r2SCAN gives AuNi9Si2 [P4/mmm] an electronic DOS in a window of about ±0.4 eV centered on the Fermi energy of 0.861 states/eV per atom, a DOS spin polarization near EF of -40.10 % and a maximum site-projected spin moment of 0.416 μ_B.

MVS predicts that ZnMnLa2As2S2 [P-4m2] (-0.5% (100) biaxial strain) has a net magnetic moment μ of 0.00 Bohr magnetons per atom.

PBEsol gives Ba4Hf3O10 [I4/mmm] (-3% uniaxial strain along [001], other dimensions held) a CBM effective mass of 0.48 m₀.

vdW-DF2 gives AlFe4Hf [F-43m] (↑↑↓↓) a calculated band gap of 0.00 eV.

SevenNet-l3i5 (machine-learned potential) gives Ga4AlN2As3 [R3m] a modulus of rigidity (Hill average) of 27.42 GPa, a Hill Young's modulus EH of 73.36 GPa, an elastic stiffness c11 of 104.2 GPa, an elastic stiffness c12 of 58.49 GPa, an elastic stiffness c13 of 50.46 GPa and an elastic stiffness c33 of 158.6 GPa.

PBEsol predicts that LuGa2Al4P7 [Imm2] has a calculated band gap of 0.91 eV.

r2SCAN+D3(BJ) gives Ti2ZrHfTe8 [P2/m] (ε_[100] = -1.5%, uniaxial) a largest Zr–ligand distance in the first coordination shell of 2.878 Å and an avg. transverse strain εT of 0.323 %.

HSE06@PBE gives a 2D form of BiSb3SeTe5 a calculated minimum vertical band gap of 1.420 eV.